Computed values

Zr3SiN [Cmcm], (100) surface, 6.9 Å film by HSEsol → calculated band gap 0.00 eV
BaFe4Sb12 [Im-3], Sb_Fe×, 34 atoms per supercell by LDA → density of states within about 0.4 eV of the Fermi level 0.438 states/eV per atom, net spin moment of the cell 0.005 μB, largest spin moment on one atom 0.001 μB
Mg3SeTe2 (0 1 0) surface [Cc], 13.3 Å slab by HSEsol → calculated smallest direct gap 3.161 eV
14H-PbI2 [P3m1], sheet, 3 layers by r²SCAN+rVV10 → cleavage energy 0.19 J/m2
Ti5Hf2C2N5 [P-1], V_N× (next to 6 Ti), 28-site supercell, all Δμ = 0 relative to the elemental phases by MACE-MPA-0 (machine-learned potential) → defect formation energy 3.27 eV
VIr3 [Pm-3m], (311) surface, 6.9 Å film by HSE06 → calculated band gap 0.00 eV
MgCd3Zn2Te4S2 [Cm] by r2SCAN → volume 29.1 Å³/atom
Sn4Si4C3Ge5 [P1], Sb_Si (site 1 of 4), 1 out of 8 by HSE06 → substitution energy 0.31 eV
YAgPd6O8 [Pm-3], O_i×, 32-site supercell, all Δμ = 0 relative to the elemental phases by PBEsol → defect formation energy 2.35 eV
RhIn4 [P4/mmm] by r²SCAN+rVV10 (remark: doubtful: it includes the strain energy of another functional's geometry) → energy of formation -0.23 eV/atom
VRu3 (10-10) surface [P63/mmc], 4.7 Å slab by HSE06 (remark: doubtful: it includes the strain energy of another functional's geometry) → surface energy 2.61 J/m2
Ga3Al3PSb5 [Pmm2], Al_Ga× (site 2 of 3), 24 atoms per supercell by r²SCAN0 → calculated widest gap near the Fermi level 1.795 eV, calculated gap between filled and empty levels 1.795 eV
Fr2AgBiCl6 [Fm-3m], V_Fr×, 30-site supercell, all Δμ = 0 relative to the elemental phases by r²SCAN+D4 (remark: doubtful: it includes the strain energy of another functional's geometry) → defect formation energy 4.99 eV
Ti2MoCo [Fm-3m], Hf_Ti, 1 out of 16 by LDA → density of states within about 0.4 eV of the Fermi level 0.948 states/eV per atom
GdYPd6In [P3m1] by HSE06 → density of states within about 0.4 eV of the Fermi level 0.284 states/eV per atom, spin polarisation near the Fermi level 2.70 %, shear modulus (Hill average) 22.56 GPa, Young's modulus (Hill average) 63.39 GPa, highest zone-centre vibration of the computed cell 256.0 cm⁻¹, largest spin moment on one atom 7.091 μB
Au2SnBi [P-6m2] by PBEsol (remark: without LO-TO splitting) → top optical phonon 158 cm-1